First-principles data

formula & symmetry & system & functional & remark & result \\
\hline
trigonal MgLaPd$_{2}$Ge$_{2}$ & P$\bar{3}$m1, No. 164 & - & r²SCAN+SOC & - & formation energy from the elements -0.82 eV atom⁻¹ \\
rhombohedral Cs$_{3}$K$_{2}$AuAs$_{2}$(11$\bar{2}$0) surface & R$\bar{3}$m, No. 166 & thickness t = 14.9 Å & HISS & doubtful: it includes the strain energy of another functional's geometry & surface energy σ 0.31 J m⁻² \\
černýite (CCdTS) & - & substitutional As impurity at the Sn site (As$_{Sn}$), 1 in every 4 substituted & DFT (PBEsol) & - & substitutional energy 1.46 eV \\
rhombohedral PdNiF$_{6}$(11$\bar{2}$0) surface & R$\bar{3}$, No. 148 & thickness t = 7.4 Å & DFT (r2SCAN) & - & surface energy σ 0.88 J m⁻² \\